Computed values

BaHLiO in P4/nmm; r²SCAN; energy of formation -1.70 eV per atom
SrCaTeO5 in P1; RPA@r²SCAN; energy of formation -2.29 eV per atom
SeTe2 in P6_3mc, input geometry: Cmc2_1, No. 36; r²SCAN+D3(BJ); energy of formation 0.04 eV per atom
SrCuS2 in P4/mmm; LDA (remark: doubtful: it includes the strain energy of another functional's geometry); energy of formation -1.17 eV per atom